At the r²SCAN level, an In atom (bonded to 5 O; to 6 O without the defect; 2.44 Å from the defect) at an O vacancy (charge 0; the missing O was bonded to 1 In, 1 Ga and 2 Zn; nearest metals Ga at 1.3 Å, Zn at 1.8 Å, Zn at 1.9 Å, In at 2.4 Å and In at 3.3 Å) in amorphous InGaZnO_x (In/Ga/Zn molar ratio 2/3/1) (remark: not checked against measurements; a learned potential made the glass; with the core hole its sign may differ) shows an initial-state ΔBE(In 1s) vs. the In mean in the defect-free film of 0.36 eV and a ΔEB(In 1s, initial state) with respect to the same site in the defect-free cell of -0.11 eV.
According to r²SCAN, an In atom (bonded to 5 O; 3.68 Å from the defect) at interstitial H (charge +1; as a hydroxyl; nearest metals In at 2.6 Å, Zn at 2.6 Å, In at 2.6 Å, In at 2.7 Å and In at 3.2 Å) in amorphous InZnO_x (In/Zn = 1/1) (remark: not checked against measurements; a learned potential made the glass; without the cell's charged background, about 0.2 eV higher per unit of positive charge; with the core hole its sign may differ) has an initial-state ΔBE(In 1s) vs. the In mean in the defect-free film of 0.17 eV and a ΔEB(In 1s, initial state) with respect to the same site in the defect-free cell of -0.18 eV.
According to r²SCAN, an In atom (neighbours O at 2.10, 2.19, 2.20, 2.26 and 2.30 Å; H at 1.80 Å; nearest metal Ga at 3.03 Å; 1.8 Å from the defect) at an O vacancy with one H 2.3 Å away (charge -1; as H on metal; the missing O was bonded to 1 In and 3 Ga; the metals nearest to the vacant site are Ga at 1.6 Å, Ga at 1.7 Å, Ga at 2.3 Å, In at 2.7 Å and Ga at 3.3 Å) in amorphous InGaO_x (In/Ga = 1/2) (remark: not checked against measurements; a learned potential made the glass; metals trap two of the electrons, and in HSE06 such forms are almost never as stable as charge +1; without the cell's charged background, about 0.2 eV higher per unit of positive charge; with the core hole its sign may differ) has an initial-state ΔBE(In 1s) vs. the In mean in the defect-free film of -0.25 eV and a ΔEB(In 1s, initial state) with respect to the same site in the defect-free cell of -0.33 eV.
At the r²SCAN level, an In atom (bonded to 5 O; 3.62 Å from the defect) at an O vacancy with one H 2.3 Å away (charge -1; as H on metal; the missing O was bonded to 1 In and 2 Zn; the metals nearest to the vacant site are Zn at 1.5 Å, Zn at 1.6 Å, In at 1.8 Å, In at 3.0 Å and In at 3.7 Å) in amorphous InZnO_x (In/Zn = 5/1) (remark: not checked against measurements; a learned potential made the glass; it may ionize in a larger cell; metals trap two of the electrons, and in HSE06 such forms are almost never as stable as charge +1; without the cell's charged background, about 0.2 eV higher per unit of positive charge; with the core hole its sign may differ) shows an initial-state ΔBE(In 1s) vs. the In mean in the defect-free film of 0.02 eV and a ΔEB(In 1s, initial state) with respect to the same site in the defect-free cell of 0.08 eV.
At the r²SCAN level, an In atom (bonded to 6 O; 3.57 Å from the defect) at an O vacancy holding two H (charge 0; as two H on metals; the missing O was bonded to 3 In and 1 Ga; nearest metals Ga at 1.9 Å, In at 2.3 Å, In at 2.4 Å, In at 2.8 Å and Zn at 3.3 Å) in InGaZnO4 in a low-density amorphous state at 5.53 g/cm³ (remark: not checked against measurements; a learned potential made the glass; includes a lasting rearrangement of the glass; with the core hole its sign may differ) shows an initial-state ΔBE(In 1s) vs. the In mean in the defect-free film of -0.14 eV and a ΔEB(In 1s, initial state) with respect to the same site in the defect-free cell of 0.11 eV.
According to r²SCAN, an In atom (neighbours O at 2.03, 2.05, 2.07 and 2.07 Å; nearest metal Zn at 3.27 Å; 2.26 Å from the defect) at an O vacancy (charge +2; the missing O was bonded to 2 In, 1 Ga and 1 Zn; nearest metals Ga at 2.1 Å, In at 2.3 Å, Zn at 2.6 Å, In at 3.1 Å and Zn at 3.3 Å) in amorphous InGaZnO_x (In/Ga/Zn molar ratio 1/2/1) (remark: not checked against measurements; a learned potential made the glass; without the cell's charged background, about 0.2 eV higher per unit of positive charge; with the core hole its sign may differ) has an initial-state ΔBE(In 1s) vs. the In mean in the defect-free film of 0.53 eV and a ΔEB(In 1s, initial state) with respect to the same site in the defect-free cell of 0.53 eV.
According to r²SCAN, an In atom (bonded to 4 O; 3.92 Å from the defect) at an O vacancy (charge +2; the missing O was bonded to 1 In, 2 Ga and 1 Zn; nearest metals Zn at 2.4 Å, Ga at 2.5 Å, In at 2.8 Å, Ga at 2.9 Å and Ga at 3.5 Å) in amorphous InGaZnO_x (In/Ga/Zn molar ratio 3/2/1) (remark: not checked against measurements; a learned potential made the glass; without the cell's charged background, about 0.2 eV higher per unit of positive charge; with the core hole its sign may differ) has an initial-state ΔBE(In 1s) vs. the In mean in the defect-free film of 0.52 eV and a ΔEB(In 1s, initial state) with respect to the same site in the defect-free cell of 0.09 eV.
According to r²SCAN, an In atom (bonded to 5 O; to 6 O without the defect; 2.61 Å from the defect) at an O vacancy (charge +2; the missing O was bonded to 2 In, 1 Ga and 1 Zn; nearest metals Ga at 1.6 Å, Zn at 2.1 Å, In at 2.6 Å, In at 2.8 Å and Zn at 3.4 Å) in amorphous InGaZnO_x (In/Ga/Zn molar ratio 2/1/2) (remark: not checked against measurements; a learned potential made the glass; without the cell's charged background, about 0.2 eV higher per unit of positive charge; with the core hole its sign may differ) has an initial-state ΔBE(In 1s) vs. the In mean in the defect-free film of 0.34 eV and a ΔEB(In 1s, initial state) with respect to the same site in the defect-free cell of 0.28 eV.
At the r²SCAN level, an In atom (bonded to 5 O; 3.88 Å from the defect) at an O vacancy (charge +2; the missing O was bonded to 1 In and 2 Ga; nearest metals Ga at 2.1 Å, Ga at 2.2 Å, In at 2.8 Å, In at 3.4 Å and In at 3.5 Å) in amorphous InGaZnO_x (In/Ga/Zn molar ratio 3/1/1) (remark: not checked against measurements; a learned potential made the glass; without the cell's charged background, about 0.2 eV higher per unit of positive charge; with the core hole its sign may differ) shows an initial-state ΔBE(In 1s) vs. the In mean in the defect-free film of -0.35 eV and a ΔEB(In 1s, initial state) with respect to the same site in the defect-free cell of 0.02 eV.
At the r²SCAN level, an In atom (bonded to 5 O; 3.88 Å from the defect) at an O vacancy holding one H (charge -1; as H on metal; the missing O was bonded to 3 In and 1 Zn; nearest metals In at 1.9 Å, Zn at 2.2 Å, In at 2.3 Å, In at 2.5 Å and Ga at 3.2 Å) in amorphous InGaZnO_x (In/Ga/Zn molar ratio 4/1/1) (remark: not checked against measurements; a learned potential made the glass; it may ionize in a larger cell; metals trap two of the electrons, and in HSE06 such forms are almost never as stable as charge +1; without the cell's charged background, about 0.2 eV higher per unit of positive charge; with the core hole its sign may differ) shows an initial-state ΔBE(In 1s) vs. the In mean in the defect-free film of -0.14 eV and a ΔEB(In 1s, initial state) with respect to the same site in the defect-free cell of -0.21 eV.
According to r²SCAN, an In atom (bonded to 6 O; 3.48 Å from the defect) at an O vacancy holding one H (charge -1; as H on metal; the missing O was bonded to 2 In and 2 Ga; nearest metals In at 1.9 Å, Ga at 1.9 Å, Ga at 2.1 Å, In at 2.6 Å and Ga at 3.5 Å) in amorphous InGaO_x (In/Ga = 2/1) (remark: not checked against measurements; a learned potential made the glass; metals trap two of the electrons, and in HSE06 such forms are almost never as stable as charge +1; without the cell's charged background, about 0.2 eV higher per unit of positive charge; with the core hole its sign may differ) has an initial-state ΔBE(In 1s) vs. the In mean in the defect-free film of -0.09 eV and a ΔEB(In 1s, initial state) with respect to the same site in the defect-free cell of -0.13 eV.
At the r²SCAN level, an In atom (bonded to 5 O; 3.41 Å from the defect) at an O vacancy with one H 2.7 Å away (charge -1; as H on metal; the missing O was bonded to 3 In and 1 Zn; the metals nearest to the vacant site are In at 1.5 Å, In at 2.1 Å, Zn at 2.2 Å, In at 2.4 Å and In at 3.7 Å) in amorphous InZnO_x (In/Zn = 2/1) (remark: not checked against measurements; a learned potential made the glass; it may ionize in a larger cell; metals trap two of the electrons, and in HSE06 such forms are almost never as stable as charge +1; without the cell's charged background, about 0.2 eV higher per unit of positive charge; with the core hole its sign may differ) shows an initial-state ΔBE(In 1s) vs. the In mean in the defect-free film of -0.32 eV and a ΔEB(In 1s, initial state) with respect to the same site in the defect-free cell of 0.02 eV.
At the r²SCAN level, an In atom (bonded to 6 O; 3.55 Å from the defect) at an O vacancy with one H 3.8 Å away (charge -1; as H on metal; the missing O was bonded to 3 In; the metals nearest to the vacant site are In at 1.8 Å, In at 1.9 Å, In at 2.2 Å, In at 3.5 Å and In at 3.5 Å) in In2O3 (amorphous) (remark: not checked against measurements; a learned potential made the glass; it may ionize in a larger cell; metals trap two of the electrons, and in HSE06 such forms are almost never as stable as charge +1; without the cell's charged background, about 0.2 eV higher per unit of positive charge; with the core hole its sign may differ) shows an initial-state ΔBE(In 1s) vs. the In mean in the defect-free film of -0.35 eV and a ΔEB(In 1s, initial state) with respect to the same site in the defect-free cell of -0.01 eV.
At the r²SCAN level, an In atom (bonded to 6 O; 3.72 Å from the defect) at interstitial H (charge -1; as H on metal; nearest metals In at 1.8 Å, In at 2.7 Å, Zn at 2.8 Å, Zn at 2.9 Å and Zn at 3.5 Å) in amorphous InGaZnO_x (In/Ga/Zn molar ratio 2/1/1) (remark: not checked against measurements; a learned potential made the glass; usually not the lowest form at this charge; without the cell's charged background, about 0.2 eV higher per unit of positive charge; with the core hole its sign may differ) shows an initial-state ΔBE(In 1s) vs. the In mean in the defect-free film of -0.16 eV and a ΔEB(In 1s, initial state) with respect to the same site in the defect-free cell of 0.01 eV.
At the r²SCAN level, an In atom (bonded to 6 O; 3.44 Å from the defect) at an O vacancy holding one H (charge -1; as H on metal; the missing O was bonded to 3 Ga; nearest metals Ga at 1.7 Å, Ga at 1.7 Å, Ga at 1.7 Å, Ga at 3.5 Å and Ga at 3.7 Å) in amorphous InGaZnO_x (In/Ga/Zn molar ratio 1/4/1) (remark: not checked against measurements; a learned potential made the glass; metals trap two of the electrons, and in HSE06 such forms are almost never as stable as charge +1; without the cell's charged background, about 0.2 eV higher per unit of positive charge; with the core hole its sign may differ) shows an initial-state ΔBE(In 1s) vs. the In mean in the defect-free film of -0.41 eV and a ΔEB(In 1s, initial state) with respect to the same site in the defect-free cell of -0.07 eV.
According to r²SCAN, an In atom (bonded to 4 O; to 5 O without the defect; 3.70 Å from the defect) at an O vacancy (charge 0; the missing O was bonded to 1 In and 2 Ga; nearest metals In at 1.3 Å, Ga at 1.6 Å, In at 3.5 Å, Ga at 3.5 Å and Ga at 3.5 Å) in amorphous InGaO_x (In/Ga = 1/1) (remark: not checked against measurements; a learned potential made the glass; includes a lasting rearrangement of the glass; with the core hole its sign may differ) has an initial-state ΔBE(In 1s) vs. the In mean in the defect-free film of 0.56 eV and a ΔEB(In 1s, initial state) with respect to the same site in the defect-free cell of 0.05 eV.